## B1 LiF
LDA results
longitudinal speed of sound in a polycrystal: 7.714 km/s
transverse speed of sound in a polycrystal: 4.659 km/s
elastic Debye temperature: 782.4 K
observed: longitudinal speed of sound = 7.2 km/s (298 K), transverse speed of sound = 4.301 km/s (rock salt, 295 K, adiabatic, Hill average from single-crystal constants, ultrasonic pulse), Debye temperature = 730 K (calorimetric, near 0 K, from T^3 law)

## cubic KAg3Br4 (Pm-3m)
PBE results
hole mass (harmonic mean over directions): 0.732 m_e
shear modulus (Hill average): 9.05 GPa
Young's modulus (Hill average): 24.58 GPa
highest zone-centre vibration of the computed cell: 206.6 cm⁻¹
Poisson's ratio (Hill average): 0.359
longitudinal speed of sound in a polycrystal: 2.821 km/s

## cubic NaSbF6 (Fm-3m), ε_[111] = +3%, uniaxial
BLYP results
remark: doubtful
hole mass (harmonic mean over directions): 4.750 m_e

## K3IO (Pm-3m)
PBEsol results
remark: without LO-TO splitting
top optical phonon: 214 cm-1

## trigonal YGaN2 (P3m1)
PBEsol results
lattice constant a: 3.519 Å
lattice constant c: 5.450 Å
density: 5.302 g/cm³
mean distance to the nearest neighbour: 2.020 Å
shortest distance from N to its first shell of neighbours: 1.916 Å
longest distance from N to its first shell of neighbours: 2.309 Å

## tetragonal BaZn2Si2 (I4/mmm)
optB88-vdW results
density of states within about 0.2 eV of the Fermi level: 0.201 states/eV per atom

## rock-salt CaS (Fm-3m), +0.8% biaxial strain in the (111) plane
PBEsol results
computed smallest direct gap: 3.014 eV
observed: unstrained CaS (Fm-3m): smallest direct gap = 5.3 eV

## Ta2WCN2 (P3m1)
r2SCAN results
density of states within about 0.2 eV of the Fermi level: 0.077 states/eV per atom